Simulation summary

| formula | functional | remark | result |
|---|---|---|---|
| oxygen vacancy (V_O) in amorphous indium gallium zinc oxide with In:Ga:Zn = 3:2:1 | DD-PBE0 | a learned potential made the glass; may be too deep; leaves out levels buried in the valence band; some of its traps are shallow in r2SCAN, and may ionise in a larger cell | standard deviation among sites of the filled Kohn-Sham defect level, charge state 0 0.42 eV |
| oxygen vacancy in amorphous indium–gallium oxide (In:Ga atomic ratio 3:1) | HSE06 | a learned potential made the glass; probably too shallow; leaves out levels buried in the valence band; some of its traps are shallow in r2SCAN, and may ionise in a larger cell | standard deviation among sites of the filled Kohn-Sham defect level, charge state 0 0.34 eV |
| an O vacancy in amorphous In-Zn oxide (In:Zn = 5:1) | r2SCAN | a learned potential made the glass; probably too shallow; leaves out levels buried in the valence band; some of its traps are shallow in r2SCAN, and may ionise in a larger cell | standard deviation among sites of the filled Kohn-Sham defect level, charge state 0 0.26 eV |
| oxygen vacancy in amorphous gallium–zinc oxide (Ga:Zn atomic ratio 5:1) | r2SCAN | a learned potential made the glass; probably too shallow; leaves out levels buried in the valence band | standard deviation among sites of the filled Kohn-Sham defect level, charge state 0 0.29 eV |
| amorphous In2O3 with an O vacancy | HISS | a learned potential made the glass; leaves out levels buried in the valence band; some of its traps are shallow in r2SCAN, and may ionise in a larger cell | standard deviation among sites of the filled Kohn-Sham defect level, charge state 0 0.43 eV |
| an O vacancy in amorphous Ga-Zn oxide (Ga:Zn = 2:1) | DD-PBE0 | a learned potential made the glass; may be too deep; leaves out levels buried in the valence band | standard deviation among sites of the filled Kohn-Sham defect level, charge state 0 0.39 eV |
| interstitial H in non-crystalline InGaZnO4 | HSE06 | a learned potential made the glass; not checked against measurements; leaves out levels buried in the valence band; some of its traps are shallow in r2SCAN, and may ionise in a larger cell | standard deviation over sites of the filled Kohn-Sham defect level (charge -1, as a hydroxyl beside two trapped electrons) 0.49 eV |
| oxygen vacancy in amorphous indium–zinc oxide (In:Zn atomic ratio 2:1) | HSE06 | a learned potential made the glass; probably too shallow; leaves out levels buried in the valence band; some of its traps are shallow in r2SCAN, and may ionise in a larger cell | standard deviation among sites of the filled Kohn-Sham defect level, charge state 0 0.33 eV |
| amorphous indium gallium zinc oxide (In:Ga:Zn = 4:1:1 in atomic ratio) with interstitial hydrogen | HSE06 | a learned potential made the glass; not checked against measurements; leaves out levels buried in the valence band; some of its traps are shallow in r2SCAN, and may ionise in a larger cell | standard deviation over sites of the filled Kohn-Sham defect level (charge -1, as a hydroxyl beside two trapped electrons) 0.41 eV |
| oxygen vacancy (V_O) in amorphous indium gallium zinc oxide with In:Ga:Zn = 1:2:1 | r2SCAN | a learned potential made the glass; probably too shallow; leaves out levels buried in the valence band | standard deviation among sites of the filled Kohn-Sham defect level, charge state 0 0.26 eV |
| amorphous indium gallium zinc oxide (In:Ga:Zn = 2:3:1 in atomic ratio) with interstitial hydrogen | HSE06 (relaxed in HSE06) | a learned potential made the glass; not checked against measurements; leaves out levels buried in the valence band; some of its traps are shallow in r2SCAN, and may ionise in a larger cell | standard deviation over sites of the filled Kohn-Sham defect level (charge -1, as a hydroxyl beside two trapped electrons) 0.46 eV |
| amorphous indium gallium zinc oxide (In:Ga:Zn = 1:3:6 in atomic ratio) with interstitial hydrogen | DD-PBE0 | a learned potential made the glass; not checked against measurements; leaves out levels buried in the valence band; some of its traps are shallow in r2SCAN, and may ionise in a larger cell | standard deviation over sites of the filled Kohn-Sham defect level (charge -1, as a hydroxyl beside two trapped electrons) 0.50 eV |